Simulation summary

1. CuInSe₂(101) with a Mg₂Si(110) overlayer: r2SCAN+rVV10 interfacial work of separation 1.15 J/m2, minimum interfacial distance 2.56 Å, interfacial dipole energy -0.95 eV